{"formula": "O at a subsurface interstitial site of the Si/Ti-terminated TiSi(210) surface", "case": "axes b < c < a, the most weakly bound atom of an adsorbed layer of 10.3 O atoms/nm² (10 per cell), with the others left on the surface, most stable site 2.15 to 4.3 Å deep", "xc": "rev-vdW-DF2", "Δz of O from the topmost clean-surface atoms (positive outward) [Å]": -4.06, "minimum O–Ti interatomic distance [Å]": 2.01, "minimum O–Si interatomic distance [Å]": 2.29, "distance between O and its nearest O neighbour in the adsorbed layer [Å]": 4.88, "O Bader charge [e]": -1.32}